{"compound": "rearranged form of fluorinated β-Ga2O3(010), with terminal F and bridging F, after adsorbing 2.9 HF per nm²", "system": "removal of one surface atom as GaF3(g), 1.37 nm² cell", "method": "RPBE//r2SCAN+rVV10", "remark": "not checked against measurements; a rebuilt layer, which a real surface needn't reach; an upper bound", "energy required for removal at the least strongly held site found, any ligands being taken from the surface [eV]": 1.43}
{"compound": "(101) surface of α-cristobalite SiO2 with 4.9 Q³ silanols/nm²", "system": "loss peak (mostly the O-H stretch of hydrogen-bonded OH bonded to Si; the lower in wavenumber of 2 such) in the infrared difference spectrum (after less before, reacting groups only, field normal to the surface, 20 cm-1 line width) of the step Hf-O-H* + ZrCl4 → Hf-O-ZrCl3* + HCl (earlier: HfCl4 binds at O-H and loses Cl as HCl, then H2O replaces the grafted group's Cl with OH, releasing HCl (three times)), computational cell 1.6 nm² in area", "method": "r2SCAN+rVV10", "remark": "such values missed their lab check in r2SCAN+rVV10; the product may have lower forms", "ν̃_harm [cm^-1]": 3331}
{"compound": "tetragonal (P42/nmc) ZrO2 with La on 6.25% of the cation sites and Nb on 6.25% of the cation sites", "system": "stress-free, one quasi-random Zr28La2Nb2O64 cell", "method": "HSE06 on r2SCAN+rVV10 geometries", "remark": "not checked against measurements", "calculated E_gap (counting any defect levels) [eV]": 4.83}
{"compound": "3C-SiC", "space_group": "F-43m", "system": "Co_{C} defect, defect charge +1, off-center Co resembling an interstitial next to a vacancy, scattering by free carriers excluded, 1e20 defects per cm³", "method": "r2SCAN + T-matrix and Boltzmann transport", "remark": "this method missed its lab check on dopants that give free carriers; the defect's scattering is probably a little low; may not be converged in the phonon mesh", "k_L (T = 200 K) [W/mK]": 212, "k_L (T = 400 K) [W/mK]": 140, "k_L (T = 600 K) [W/mK]": 107}
{"compound": "Si-rich a-SiN:H with 13 at.% H (Si52N56H16 model)", "system": "reaction Si-N + H2O → Si-OH + H-N of one molecule with one Si-N bond, at one 1.75 Å bond picked for a low transition state, with the attacked Si bonded to 3 N and 1 Si, and the leaving N to 1 H and 2 Si at angles of 109° and 123° to the bond, before the molecule comes", "method": "r2SCAN+rVV10", "remark": "the glass is a bond-switching model", "net Bader charge of the silicon atom under attack [e]": 2.72, "Bader charge q(N) of the leaving atom [e]": -1.97}
{"compound": "reaction cyclo[C(CH2CH3)CH2CH2CHCH]* → EtCpH* + H* on Ru(10-15)", "system": "EtCpH: 1-ethylcyclopentadiene", "method": "rev-vdW-DF2", "d(C–H) at the transition state for the bond being cleaved [Å]": 1.49, "imaginary frequency of the transition state (magnitude, rigid slab) [cm^-1]": 811, "net Bader charge of the adsorbate at the transition state [e]": -0.24, "change in forward activation energy on including zero-point energy [eV]": -0.13}
{"compound": "gaseous MoMe2⁺", "system": "quartet, cation of: dimethylmolybdenum", "method": "ωB97X-D3(BJ)", "Hirshfeld charge on Mo [e]": 1.01, "net Hirshfeld charge of each methyl (CH3) ligand [e]": 0.00, "Mo Hirshfeld spin population": 2.90, "Hirshfeld fragment spin population per methyl ligand": 0.05}
{"compound": "antipolar orthorhombic (Pbca) ZrO2 with Sc on 6.25% of the cation sites and compensating vacancies on 1.56% of the O sites", "system": "clamped to the polar phase's (001) plane at +2% biaxial strain, in its own lowest orientation, one quasi-random Zr30Sc2O63 cell", "method": "HSE06 on r2SCAN+rVV10 geometries", "remark": "not checked against measurements", "highest occupied level relative to that of the polar Pca2_1 film, aligned at the anions [eV]": -0.10, "E_CBM − E_CBM(polar Pca21 film), aligned at the anions [eV]": 0.00}
{"compound": "intermediate in the aqueous cleavage of the Si-Cl bond of Si(SiH3)3-Cl (a cluster model of silicon after a halogen's etch) by F⁻", "system": "3 further explicit waters, etchant at 1 mol/L, associative path; at this point: adduct", "method": "ωB97M-V/SMD//B3LYP-D4", "Wiberg index of the scissile Si–Cl bond to the leaving group": 0.24, "intrinsic atomic orbital (IAO) charge on the Si center [e]": 0.47, "net atomic charge of the leaving Cl from IAO population analysis [e]": -0.71, "Si-F WBO (newly formed bond)": 0.46}
{"compound": "the gas-phase reaction Co(acac)(cod) → Co(cod) + acac", "system": "acac: acetylacetonato, cod: 1,5-cyclooctadiene", "method": "ωB97M-V//PBE0-D3(BJ)", "remark": "not checked against measurements; a ground state's spin is unsure; spin-contaminated", "bond dissociation enthalpy at 298 K [kJ mol⁻¹]": 425.8, "ΔG_r at 298 K and 1 bar [kJ mol⁻¹]": 370, "ΔG_r at 500 K and 1 bar [kJ mol⁻¹]": 330, "ΔG_r at 700 K and 1 bar [kJ mol⁻¹]": 289}
{"compound": "gaseous Fe(CO)(NO)", "system": "name: carbonyl(nitrosyl)iron", "method": "B2GP-PLYP-D3(BJ)//ωB97X-D3(BJ)", "remark": "not checked against measurements; a ground state's spin is unsure", "adiabatic IP [eV]": 7.09}
{"compound": "gas-phase reaction BMe2(OtBu) → BMe2(OH) + Me2C=CH2", "method": "transition-state theory on r2SCAN-D4//PBE0-D3(BJ)", "remark": "not checked against measurements", "lg(k∞/s⁻¹) at T = 200 °C": -8.1, "lg(k∞/s⁻¹) at T = 300 °C": -4.2, "lg(k∞/s⁻¹) at T = 400 °C": -1.5}
{"compound": "amorphous InGaZnO4 generated with a cooling rate of 270 K/ps", "system": "O atom (bonded to 1 In, 2 Ga and 1 Zn at 1.95 to 2.23 Å), pristine structure from quench run 4", "method": "r2SCAN with semicore states", "remark": "such values missed their lab check; a learned potential made the glass", "C_Q(¹⁷O) [MHz]": -1.44}
{"compound": "amorphous oxide of Ga and Zn in the atomic ratio 5:1", "system": "O atom (bonded to 1 Ga and 2 Zn; 3.33 Å from the defect) at interstitial H (charge +1; as a hydroxyl; nearest metals Ga at 2.5 Å, Zn at 2.6 Å, Ga at 2.8 Å, Ga at 3.4 Å and Zn at 3.5 Å)", "method": "DFT-r2SCAN", "remark": "not checked against measurements; a learned potential made the glass; includes a lasting rearrangement of the glass; without the cell's charged background, about 0.2 eV higher per unit of positive charge; with the core hole its sign may differ", "initial-state O 1s binding energy relative to the average for oxygen in the defect-free film [eV]": -0.81, "O 1s binding energy shift in the initial-state approximation, relative to the same atom without the defect [eV]": -0.21}
{"compound": "wurtzite ZnO", "system": "Zn_{i}–S_{O} complex, charge +2, atom: Zn with 5 O at 2.01 to 2.51 Å, 1 S at 2.40 Å and 6 Zn at 2.46 to 2.69 Å, part of the defect", "method": "HSE06 ΔSCF on r2SCAN geometries", "remark": "such values missed their lab check, which had only other elements", "binding-energy shift of the Zn 2p photoemission peak from its position in the defect-free material [eV]": 2.28}
{"compound": "AlEt3 adsorbed on bare InP(110)", "system": "0.68 intact molecules per nm²", "method": "r2SCAN+rVV10", "remark": "this method missed its lab check; counts from the monomer, though the vapour can be largely dimers", "E_ad (negative values indicate attraction to the surface) [eV]": -1.74}
{"compound": "gaseous Nb(O)Me2", "system": "name: dimethyloxoniobium", "method": "B2GP-PLYP-D3(BJ)//ωB97X-D3(BJ)", "remark": "not checked against measurements", "IE_v [eV]": 7.47, "adiabatic IP [eV]": 7.24, "electron affinity at the fixed neutral geometry [eV]": 0.77}
{"compound": "gaseous SbEt2", "system": "name: diethylantimony", "method": "ωB97M-V//ωB97X-D3(BJ)", "Sb 5p character of the excess-electron orbital in the relaxed anion [%]": 94, "RMS radius of the excess-electron orbital in the relaxed anion [Å]": 2.0}
{"compound": "bare C54-TiSi2(001)", "system": "reaction Ru(tmm)(CO)3 → Ru(tmm)(CO)2* + CO* (Ru(tmm)(CO)3 = tricarbonyl(trimethylenemethane)ruthenium) at a full inhibitor layer of (dimethylamino)trimethylsilane (bound by SiMe3(NMe2) → SiC3H9* + C2H6N*; 1.3 per nm²), 1.57 nm² cell", "method": "optB88-vdW//r2SCAN+rVV10", "remark": "not checked against measurements; from a constrained structure, not a true saddle; the inhibitors move aside, over an unknown barrier; the slab has a lower form", "transition-state energy referenced to the reactants at infinite separation [eV]": -0.87, "change in transition-state energy on inhibition, inhibited minus uninhibited, most favourable site on each surface [eV]": 1.31}
{"compound": "amorphous 1:3:2 indium-gallium-zinc oxide", "system": "O atom (bonded to 2 Ga and 1 Zn at 1.84 to 2.01 Å) (the higher in coupling of 2 such), pristine structure from quench run 2", "method": "r2SCAN with semicore states", "remark": "such values missed their lab check; a learned potential made the glass", "C_Q(¹⁷O) [MHz]": 5.04}
{"compound": "the gas-phase reaction Al(NEtMe)3 → Al(NEtMe)2 + NEtMe", "method": "ωB97M-V//PBE0-D3(BJ)", "remark": "not checked against measurements", "bond dissociation enthalpy at 298 K [kJ mol⁻¹]": 393.4, "ΔG_r at 298 K and 1 bar [kJ mol⁻¹]": 334, "ΔG_r at 500 K and 1 bar [kJ mol⁻¹]": 292, "ΔG_r at 700 K and 1 bar [kJ mol⁻¹]": 251}
{"compound": "gaseous SiCl2(C2H4)", "system": "name: dichloro(ethylene)silicon", "method": "ωB97X-D3(BJ)", "energy of zero-point vibrations [eV]": 1.571}
{"compound": "clean (111) facet of Cu", "system": "reaction WCl5 → WCl4* + Cl*, 0.88 nm² of surface per supercell", "method": "r2SCAN+rVV10", "remark": "this method missed its lab check on barriers", "energy barrier with respect to the adsorbed state [eV]": 0.23, "transition-state energy referenced to the reactants at infinite separation [eV]": -2.60}
{"compound": "the gas-phase ligand exchange MoO2Cl2 + Al(N(CH3)2)3 → MoO2(N(CH3)2)Cl + Al(N(CH3)2)2Cl", "method": "r2SCAN-D4//ωB97X-D3(BJ)", "remark": "not checked against measurements", "enthalpy change at 298 K from the separated reactants to the singlet activated complex of step 1 of 2 [kJ mol⁻¹]": -54.4}